First-principles data

a-InGaZnO4 (cooling rate 270 K/ps), O atom (bonded to 2 Ga and 1 Zn; 2.60 Å from the defect) at interstitial H (charge -1; as H on metal; nearest metals Zn at 1.7 Å, In at 1.9 Å, Zn at 2.6 Å, Ga at 2.8 Å and Ga at 3.0 Å)
functional: LAK on r2SCAN geometries
remark: such values missed their lab check; a learned potential made the glass; usually not the lowest form at this charge
¹⁷O QCC (C_Q): 5.45 MHz